Simulation summary

Calculations on a V_{O}× center (site 2 of 4) in TiLi2Cs2O4 (P-1, no. 2) (36 atoms per supercell, pure elements as reference) with PBEsol yield a formation energy of 5.88 eV.
Calculations on a V_{Zr}× center (site 1 of 4) in NbZr4CN4 (Cm, no. 8) (30 atoms per supercell, pure elements as reference) with PBEsol yield a formation energy of 3.75 eV.
Calculations on a V_{Ga}× center (site 1 of 2) in AlGa4La5 (P4/mmm, no. 123) (40 atoms per supercell, pure elements as reference) with MACE-MPA-0 (machine-learned potential) yield a formation energy of 1.31 eV.
Calculations on a neutral Ba vacancy in Ba2ZnAl7 (P-4m2) (40-atom cell, from the pure elements) with PBEsol (remark: doubtful) yield a formation energy of 3.52 eV.